First-principles data

HISS gives nitrogen in an interstitial position (N<sub>i</sub>) in monoclinic hafnium oxide (total spin moment of 0 μB in the -1 charge state and 1 μB in the -2 charge state) (remark: a lower electronic state was found; one charge is never the lowest (negative U); one vibration describes it poorly; the host also self-traps holes; such values missed their lab check) an emission width at 0 K (hole capture at charge -2) of 0.58 eV.